{"formula": "Cu2Al2SeS3", "sg": "C2", "case": "element: Cu", "xc": "the filling of voids (r2SCAN)", "moles of Cu atoms taken up per mole of host formula units": 2}
{"formula": "V2SiO5", "sg": "I41/amd", "case": "element: Cu", "xc": "the filling of voids (r2SCAN)", "moles of Cu atoms taken up per mole of host formula units": 1}